## ScZr2Mn9 [C2]
DFT-r2SCAN results
quadrupole coupling size (Zr): 15.5 MHz
highest NQR line (Zr): 4.19 MHz

## CrW3(PO4)6 [P1]
r2SCAN+U results
electron mass (at 17° from [10−1]): 2.4 m_e
electron mass (at 19° from [101]): 5.2 m_e
electron mass (at 4° from the normal to the ac plane): 18 m_e

## TiNiIrGa [F-43m]
DFT-r2SCAN results
electrons per atom (filled shells, Ga 4s): 1.2
band centre from the valence band top (filled shells, Ga 4s): -8.07 eV
electrons per atom (filled shells, Ga 4p): 2.6
band centre from the valence band top (filled shells, Ga 4p): -4.26 eV

## PbLa3VO8 [Cmcm]
DFT-r2SCAN results
electrons per atom (filled shells, La 4f): 0.2
band centre from the valence band top (filled shells, La 4f): -1.17 eV
electrons per atom (filled shells, V 3d): 3.0
band centre from the valence band top (filled shells, V 3d): -3.85 eV
electrons per atom (filled shells, O 2p): 4.8
band centre from the valence band top (filled shells, O 2p): -2.05 eV

## FePO4 [P6422]
DFT-HSE06 results
calculated least direct gap: 4.15 eV

## Zn3BeS4 [P-43m]
DFT-r2SCAN results
bulk over shear modulus: 1.98
longitudinal sound speed: 6.03 km/s
transverse sound speed: 3.31 km/s
mean sound speed: 3.69 km/s
Debye temperature: 418 K
minimum lattice thermal conductivity: 1.0 W/(m K)

## MgZn3 [P63/mmc]
DFT-r2SCAN results
plasma frequency: 7.10 eV
rms Fermi velocity: 11.4 ×10⁵ m/s
resistivity times mean free path: 11.6 ×10⁻¹⁶ Ω m²
lowest plasma frequency: 7.01 eV
highest plasma frequency: 7.26 eV
resistivity times mean free path along best axis: 11.0 ×10⁻¹⁶ Ω m²

## SrAu2In6 [P4/mmm]
DFT-r2SCAN results
mean Bader basin volume (Sr): 20.4 Å³
mean Bader basin volume (Au): 29.4 Å³
mean Bader basin volume (In): 24.8 Å³

## Y3Ag4Si4 [Immm]
DFT-r2SCAN results
states at the Fermi level: 0.21 per eV per atom

## C4H5N3 [C2/c]
r2SCAN+rVV10 results
nearest neighbours (H–N): 1.02 Å
nearest neighbours (C–H): 1.08 Å
nearest neighbours (C–N): 1.33 Å

## TiVCrMn [P4mm]
DFT-r2SCAN results
net magnetic moment: 0.5 μB per atom

## Pr3MoO7 [P212121]
r2SCAN+U results
mean Bader basin volume (Pr): 17.2 Å³
mean Bader basin volume (Mo): 9.5 Å³
mean Bader basin volume (O): 14.3 Å³